ScNb₃O₆ (#182) was studied in r2SCANh, where its net moment equals 0.00 μB per atom.
TiS3 (P21/m) was studied in rev-vdW-DF2, where its net moment equals 0.00 μB per atom.
Within vdW-DF3-opt2, Ti₂Nb₂C₃Br₂ (#164) is found to have a net moment of 0.00 μB per atom.
NaLaSnTe₃ (#44) was studied in r2SCAN+rVV10, where its net moment equals 0.00 μB per atom.